Computed values

crystal, symmetry, system, method, result, experiment
chalcopyrite InCuS2, -, "(110) surface plane, 9.9-Å-thick slab", r²SCAN, CBM depth below vacuum 4.43 eV, "InCuS2 (chalcopyrite, I-42d): electron affinity 4.04 eV"
gallium selenide GaSe, "P6_3/mmc, #194", "(11-20) surface plane, 3.8-Å-thick slab", PET-MAD-S 1.6 (machine-learned potential), γ_surf 0.10 J/m², -